First-principles data

compound; space group; case; method; remark; result
clean Si(100)-p(2×2) surface with asymmetric dimers; -; "surface Si atom (bonded to 3 Si, and to N of the adsorbate; 0.4 Å below the adsorbate-free surface's top heavy atom; one of 2 alike) beside intact adsorbed SiH(NMe2)3, θ = 0.85 nm⁻²"; r2SCAN on r2SCAN+rVV10 geometries; at best metastable, as a reacted form is lower; "initial-state Bader charge of Si (no core hole) 0.22 e; Bader charge of Si with the core hole (hole charge included) -0.63 e; range of initial-state Si 2p3/2 core-level shifts among like atoms (max − min) 0.07 eV"
4H-carborundum; -; (Hᵢ–Hᵢ) defect complex, 4H polytype, charge 0, atom: Si with 4 C at 1.87 to 1.92 Å, 1.9 Å from the defect; r2SCAN; -; "ground-state partial charge on silicon from Bader analysis 2.71 e; Bader charge difference Δq of Si (defective minus pristine crystal) -0.02 e"
amorphous SiO₂ surface with Si-CH₃ species at an areal density of 4.1 nm⁻²; -; "surface Si atom (bonded to 4 O; 2.2 Å below the adsorbate-free surface's top heavy atom) beside reacted hexafluorobutadiene (split into C5H3F5 (with CH3 from the slab, with no bond to the surface) and F (on Si)), θ = 0.69 nm⁻²"; r2SCAN on r2SCAN+rVV10 geometries; "one small patch, and a learned potential made the glass; other products may be lower"; "initial-state Bader charge of Si (no core hole) 3.22 e; Bader charge of Si with the core hole (hole charge included) 3.48 e"
β-trisilicon tetranitride; -; (C(N)–V(N)) defect complex, q = 0, N sites with N–Si = 1.73 Å (×3) and N–Si = 1.73–1.74 Å (×3), respectively; r2SCAN; -; "Bader effective charge of an individual Si atom at a distance of 1.4 Å from the defect center 2.80 e; Bader effective charge of an individual Si atom at a distance of 2.0 Å from the defect center 2.32 e; N Bader charge (mean of 4 atoms, 2.6 Å from defect centre) -2.31 e; Si Bader charge (mean of 2 atoms, 2.7 Å from defect centre) 3.03 e; Bader effective charge of an individual Si atom at a distance of 2.9 Å from the defect center 2.26 e; N Bader charge (mean of 2 atoms, 3.2 Å from defect centre) -2.31 e"
CoSi₂(111) (bare, Si-Co-Si termination); -; "surface Si atom (bonded to 3 Co and 2 Si, and to N of the adsorbate; 0.1 Å above the adsorbate-free surface's top heavy atom; one of 2 alike) beside intact adsorbed SiH2(NEt2)2, θ = 0.91 nm⁻²"; r2SCAN on r2SCAN+rVV10 geometries; "partly dissociated, with a bond stretched by over 18%; at best metastable, as a reacted form is lower"; "initial-state Bader charge of Si (no core hole) 1.06 e; Bader charge of Si with the core hole (hole charge included) 0.19 e"
pristine C54 TiSi₂(001); -; "surface Si atom (bonded to 2 Si and 4 Ti, and to 2 Si of the adsorbate; 0.1 Å above the adsorbate-free surface's top heavy atom) beside intact adsorbed Si2H6, θ = 0.64 nm⁻²"; r2SCAN on r2SCAN+rVV10 geometries; "the thin slab distorts; the surface is metastable, as it has a lower form; partly dissociated, with a bond stretched by over 18%; at best metastable, as a reacted form is lower"; "initial-state Bader charge of Si (no core hole) -0.26 e; Bader charge of Si with the core hole (hole charge included) -1.19 e"
niobium(III) nitride; No. 187; Si interstitial migration; r2SCAN; -; "q_Bader(Si) at the transition state 0.97 e; local magnetic moment on Si in the transition state 0.0 μ_B; V_rel (saddle point) 19.5 Å^3; shortest Si-N interatomic distance at the saddle point 1.59 Å"
clean NiSi(010) (Pnma setting, b the shortest axis); -; "surface Si atom (bonded to 4 Ni and Si, and to O of the adsorbate; 0.2 Å above the adsorbate-free surface's top heavy atom) beside intact adsorbed N2O, θ = 0.89 nm⁻²"; r2SCAN on r2SCAN+rVV10 geometries; "the thin slab distorts; the surface is metastable, as it has a lower form; at best metastable, as a reacted form is lower; a bond of the surface opens"; "initial-state Bader charge of Si (no core hole) 1.00 e; Bader charge of Si with the core hole (hole charge included) 0.31 e"
pristine molybdenum (110) substrate; -; "Si atom (in H6NSi3; bonded to 2 H and N, and to 2 Mo of the surface; one of 3 alike) of reacted trisilylamine (split into H7NSi3 (on Mo) and 2 × H (on Mo)), θ = 0.89 nm⁻²"; r2SCAN on r2SCAN+rVV10 geometries; other products may be lower; "initial-state Bader charge of Si (no core hole) 1.66 e; Bader charge of Si with the core hole (hole charge included) 0.89 e; increase in the adsorbate's Bader electron population with the core hole (an overestimate of the charge transfer) 1.04; range of initial-state Si 2p3/2 core-level shifts among like atoms (max − min) 0.25 eV"